First-principles data

bare Ru(0001) surface, reaction Hf(MeCp)2Me(OMe) → Hf(MeCp)2(OMe)* + Me* (Hf(MeCp)2Me(OMe) = methoxo(methyl)bis(methylcyclopentadienyl)hafnium) at a full inhibitor layer of trimethoxy(propyl)silane (bound by Si(nPr)(OMe)3 → SiC6H15O3* + ½ H2; 1.9 per nm²), 1.57 nm² cell
functional: optB88-vdW//r2SCAN+rVV10
remark: not checked against measurements; a product has no bond to the surface, and might desorb
energy of the adsorbed products relative to the separated reactants: 0.28 eV